{"compound": "TiNbN2", "space_group": "P4/mmm", "system": "dilute Sc solute", "method": "DFT-r2SCAN", "remark": "it replaces Nb", "ΔH_soln (at solute saturation) [eV]": -0.25, "solute-induced volume change [Å³ per solute atom]": 0.5}
{"compound": "Cu2HgSnS4", "space_group": "I-42m", "system": "dilute Si solute", "method": "DFT-r2SCAN", "remark": "it replaces Sn", "ΔH_soln (at solute saturation) [eV]": 0.16, "solute-induced volume change [Å³ per solute atom]": -16.4}